DFT results

Within DFT (r2SCAN), O hopping between interstitial positions in PtAl2 in #225 (remark: not checked against measurements; the lowest interstitial has a host atom off its site, which may take a high barrier to reach; in the undisturbed crystal it would dissolve less, bind to vacancies more strongly and perhaps move faster; reaching this path from the most stable site may cost more) is found to have an activation barrier for 3D migration neglecting zero-point vibrational energy of 0.88 eV and a zero-point-corrected energy barrier to three-dimensional migration of 0.86 eV.
Within RPBE on rescaled r2SCAN geometries, P migration by the interstitial mechanism in TaN in P-6m2 (at rest P takes a site of N and pushes that atom out) (remark: not checked against measurements; the small cell strains the interstitial, raising its energy; the small cell strains the saddle, raising its energy; a lower path may have been missed) is found to have an activation barrier for 3D migration neglecting zero-point vibrational energy of 5.47 eV and an E_m for 3D diffusion (incl. r2SCAN ZPE) of 5.46 eV.
B hopping between interstitial positions in ScAl in #221 was studied in PBEsol on rescaled r2SCAN geometries (remark: not checked against measurements; the whole cell distorts at a saddle, so it may depend much on the cell's size), where its activation barrier for 3D migration neglecting zero-point vibrational energy equals 0.66 eV and its E_m for 3D diffusion (incl. r2SCAN ZPE) equals 0.61 eV.
O hopping between interstitial positions in CoSi2 in #225 was studied in RPBE on rescaled r2SCAN geometries (remark: not checked against measurements; one hop wasn't confirmed by a DFT saddle, so a barrier may be higher), where its activation barrier for 3D migration neglecting zero-point vibrational energy equals 0.95 eV and its E_m for 3D diffusion (incl. r2SCAN ZPE) equals 0.94 eV.
F migration by the interstitial mechanism in V2N in P-31m was studied in DFT (r2SCAN) (remark: not checked against measurements; reaching this path from the most stable site may cost more), where its activation barrier for 3D migration neglecting zero-point vibrational energy equals 2.07 eV and its zero-point-corrected energy barrier to three-dimensional migration equals 2.10 eV.
O hopping between interstitial positions in HfB2 in #191 was studied in DFT (r2SCAN) (remark: not checked against measurements), where its activation barrier for 3D migration neglecting zero-point vibrational energy equals 1.05 eV and its zero-point-corrected energy barrier to three-dimensional migration equals 1.01 eV.
Within RPBE on rescaled r2SCAN geometries, B migration by the interstitial mechanism in WN in Pm-3m (remark: not checked against measurements; a lower path may have been missed) is found to have an activation barrier for 3D migration neglecting zero-point vibrational energy of 5.15 eV and an E_m for 3D diffusion (incl. r2SCAN ZPE) of 5.12 eV.
B hopping between interstitial positions in Ti2CN in #141 was studied in DFT (r2SCAN) (remark: not checked against measurements), where its activation barrier for 3D migration neglecting zero-point vibrational energy equals 1.19 eV and its zero-point-corrected energy barrier to three-dimensional migration equals 1.18 eV.
Within DFT (r2SCAN), Cl migration by the interstitial mechanism in HfC in Fm-3m (at rest Cl takes a site of C and pushes that atom out) (remark: not checked against measurements; a lower path may have been missed) is found to have an activation barrier for 3D migration neglecting zero-point vibrational energy of 5.41 eV and a zero-point-corrected energy barrier to three-dimensional migration of 5.41 eV.
S hopping between interstitial positions in Co in #194 (spin-polarized, FM order) was studied in RPBE (remark: not checked against measurements), where its activation barrier for 3D migration neglecting zero-point vibrational energy equals 0.80 eV and its zero-point-corrected energy barrier to three-dimensional migration equals 0.79 eV.
I hopping between interstitial positions in Ni3Al in #221 (resting state: I_Al + kicked-out Al) was studied in RPBE on rescaled r2SCAN geometries (remark: not checked against measurements; run without spin, though r2SCAN would give the crystal moments; the lowest interstitial has a host atom off its site, which may take a high barrier to reach; in the undisturbed crystal it would dissolve less, bind to vacancies much more strongly and perhaps move faster; the small cell strains the interstitial, raising its energy; the small cell strains the saddle, raising its energy; reaching this path from the most stable site may cost more), where its activation barrier for 3D migration neglecting zero-point vibrational energy equals 1.17 eV and its E_m for 3D diffusion (incl. r2SCAN ZPE) equals 1.16 eV.
N hopping between interstitial positions in TiSi2 in #63 was studied in PBEsol on rescaled r2SCAN geometries (remark: not checked against measurements; an unconverged hop may be higher), where its activation barrier for 3D migration neglecting zero-point vibrational energy equals 1.48 eV and its E_m for 3D diffusion (incl. r2SCAN ZPE) equals 1.45 eV.
Within RPBE on rescaled r2SCAN geometries, Ar hopping between interstitial positions in RuSi in #221 (resting state: Ar_Si + kicked-out Si) (remark: not checked against measurements; the small cell strains the interstitial, raising its energy; the small cell strains the saddle, raising its energy) is found to have an activation barrier for 3D migration neglecting zero-point vibrational energy of 1.50 eV and an E_m for 3D diffusion (incl. r2SCAN ZPE) of 1.48 eV.
Within RPBE on rescaled r2SCAN geometries, He hopping between interstitial positions in TaC in #225 (remark: not checked against measurements; the barrier differs much at the rougher settings that chose the path) is found to have an activation barrier for 3D migration neglecting zero-point vibrational energy of 0.66 eV and an E_m for 3D diffusion (incl. r2SCAN ZPE) of 0.63 eV.
Within r2SCAN+rVV10 on rescaled r2SCAN geometries, B hopping between interstitial positions in Ti2N in #136 (remark: not checked against measurements) is found to have an activation barrier for 3D migration neglecting zero-point vibrational energy of 2.77 eV and an E_m for 3D diffusion (incl. r2SCAN ZPE) of 2.75 eV.
He hopping between interstitial positions in Ti in #194 was studied in DFT (r2SCAN) (remark: not checked against measurements), where its activation barrier for 3D migration neglecting zero-point vibrational energy equals 0.37 eV and its zero-point-corrected energy barrier to three-dimensional migration equals 0.31 eV.
Cl hopping between interstitial positions in Nb4N3 in #139 (pathway passes through substitutional Cl on the N site, with the N atom kicked out) was studied in DFT (r2SCAN) (remark: not checked against measurements; the small cell strains the saddle, raising its energy; a lower path may have been missed), where its activation barrier for 3D migration neglecting zero-point vibrational energy equals 4.12 eV and its zero-point-corrected energy barrier to three-dimensional migration equals 4.12 eV.
Within DFT (r2SCAN), Cl hopping between interstitial positions in Ta2AlC in #194 (remark: not checked against measurements) is found to have an activation barrier for 3D migration neglecting zero-point vibrational energy of 6.48 eV and a zero-point-corrected energy barrier to three-dimensional migration of 6.49 eV.
B hopping between interstitial positions in AuAl2 in #225 (resting state: B_Au + kicked-out Au) was studied in DFT (r2SCAN) (remark: not checked against measurements; the lowest interstitial has a host atom off its site, which may take a high barrier to reach; the barrier differs much at the rougher settings that chose the path), where its activation barrier for 3D migration neglecting zero-point vibrational energy equals 0.59 eV and its zero-point-corrected energy barrier to three-dimensional migration equals 0.57 eV.
Within RPBE on rescaled r2SCAN geometries, P hopping between interstitial positions in Mo3Si in #223 (remark: not checked against measurements) is found to have an activation barrier for 3D migration neglecting zero-point vibrational energy of 0.13 eV and an E_m for 3D diffusion (incl. r2SCAN ZPE) of 0.11 eV.